Simulation summary

erbium copper hydride ErCuH in R-3m, rhombohedral, face: (0 0 1) | a learned potential, on slabs that it relaxed and DFT didn't | mean surface energy of the equilibrium shape, from slabs that a learned potential relaxed and DFT didn't 1.15 J/m² | share of the equilibrium shape on its main form of face, from slabs that a learned potential relaxed and DFT didn't 38 % | flatness of the equilibrium shape, from slabs that a learned potential relaxed and DFT didn't 1.2 | elongation of the equilibrium shape, from slabs that a learned potential relaxed and DFT didn't 1 | sphericity of the equilibrium shape, from slabs that a learned potential relaxed and DFT didn't 0.95 | share of the equilibrium shape on {001}, from slabs that a learned potential relaxed and DFT didn't 14 %
EuAl2Ge2 in P-3m1, face: (0 0 1) | a learned potential, on slabs that it relaxed and DFT didn't | mean surface energy of the equilibrium shape, from slabs that a learned potential relaxed and DFT didn't 0.77 J/m² | share of the equilibrium shape on its main form of face, from slabs that a learned potential relaxed and DFT didn't 83 % | flatness of the equilibrium shape, from slabs that a learned potential relaxed and DFT didn't 1 | elongation of the equilibrium shape, from slabs that a learned potential relaxed and DFT didn't 1.13 | sphericity of the equilibrium shape, from slabs that a learned potential relaxed and DFT didn't 0.86 | share of the equilibrium shape on {001}, from slabs that a learned potential relaxed and DFT didn't 11 %
As1 Eu1 F1 Zn1 in R-3m, rhombohedral | a learned potential, on slabs that it relaxed and DFT didn't | mean surface energy of the equilibrium shape, from slabs that a learned potential relaxed and DFT didn't 0.50 J/m² | share of the equilibrium shape on its main form of face, from slabs that a learned potential relaxed and DFT didn't 79 % | flatness of the equilibrium shape, from slabs that a learned potential relaxed and DFT didn't 1.06 | elongation of the equilibrium shape, from slabs that a learned potential relaxed and DFT didn't 1 | sphericity of the equilibrium shape, from slabs that a learned potential relaxed and DFT didn't 0.84
Hf2Si2TeS in P4mm, face: (0 0 1) | a learned potential, on slabs that it relaxed and DFT didn't | mean surface energy of the equilibrium shape, from slabs that a learned potential relaxed and DFT didn't 0.69 J/m² | share of the equilibrium shape on its main form of face, from slabs that a learned potential relaxed and DFT didn't 69 % | flatness of the equilibrium shape, from slabs that a learned potential relaxed and DFT didn't 4.52 | elongation of the equilibrium shape, from slabs that a learned potential relaxed and DFT didn't 1 | sphericity of the equilibrium shape, from slabs that a learned potential relaxed and DFT didn't 0.65 | share of the equilibrium shape on {001}, from slabs that a learned potential relaxed and DFT didn't 69 %
magnesium aluminum fluoride MgAlF5 in C2/c, monoclinic | a learned potential, on slabs that it relaxed and DFT didn't | mean surface energy of the equilibrium shape, from slabs that a learned potential relaxed and DFT didn't 0.75 J/m² | share of the equilibrium shape on its main form of face, from slabs that a learned potential relaxed and DFT didn't 21 % | flatness of the equilibrium shape, from slabs that a learned potential relaxed and DFT didn't 1.07 | elongation of the equilibrium shape, from slabs that a learned potential relaxed and DFT didn't 1.56 | sphericity of the equilibrium shape, from slabs that a learned potential relaxed and DFT didn't 0.90
B2 Ge1 Ir5 Mg2 in P4/mbm, tetragonal | a learned potential, on slabs that it relaxed and DFT didn't | mean surface energy of the equilibrium shape, from slabs that a learned potential relaxed and DFT didn't 2.33 J/m² | share of the equilibrium shape on its main form of face, from slabs that a learned potential relaxed and DFT didn't 35 % | flatness of the equilibrium shape, from slabs that a learned potential relaxed and DFT didn't 1 | elongation of the equilibrium shape, from slabs that a learned potential relaxed and DFT didn't 1.1 | sphericity of the equilibrium shape, from slabs that a learned potential relaxed and DFT didn't 0.95
Bi1 Nd1 O1 S2 in P4/nmm, tetragonal | a learned potential, on slabs that it relaxed and DFT didn't | mean surface energy of the equilibrium shape, from slabs that a learned potential relaxed and DFT didn't 0.53 J/m² | share of the equilibrium shape on its main form of face, from slabs that a learned potential relaxed and DFT didn't 57 % | flatness of the equilibrium shape, from slabs that a learned potential relaxed and DFT didn't 2.41 | elongation of the equilibrium shape, from slabs that a learned potential relaxed and DFT didn't 1 | sphericity of the equilibrium shape, from slabs that a learned potential relaxed and DFT didn't 0.77
Gd3O4Br in P4/mmm | a learned potential, on slabs that it relaxed and DFT didn't | mean surface energy of the equilibrium shape, from slabs that a learned potential relaxed and DFT didn't 0.67 J/m² | share of the equilibrium shape on its main form of face, from slabs that a learned potential relaxed and DFT didn't 56 % | flatness of the equilibrium shape, from slabs that a learned potential relaxed and DFT didn't 2.38 | elongation of the equilibrium shape, from slabs that a learned potential relaxed and DFT didn't 1 | sphericity of the equilibrium shape, from slabs that a learned potential relaxed and DFT didn't 0.81